First-principles data

formula; space group; system; functional; κ_ph ∥ a [W/mK]; lattice thermal conductivity along [010] [W/mK]; κ_L along c [W/mK]
orthorhombic O3Sr; Aea2, #41; at T = 300 K; r2SCAN meta-GGA; 3.1; 3.2; 2.5